{"formula": "β-SiC", "case": "manganese dopant on a carbon site, defect charge +1, 2S = 2, off-center Mn (vacancy-interstitial-like geometry), n_def = 1×10²⁰ cm⁻³, phonon-carrier scattering not included", "xc": "HSE06 (partly with r2SCAN force constants) + T-matrix and Boltzmann transport", "remark": "the same calculation in r2SCAN missed its lab check on dopants that give free carriers; the defect's scattering is probably a little low; leaves out scattering by the defect's spin or reorientation; may not be converged in the phonon mesh; from a small supercell, whose images affect the defect strongly", "loss of lattice thermal conductivity (LTC) at 300 K [%]": 65, "additional thermal resistivity at 300 K [m K/kW]": 3.4}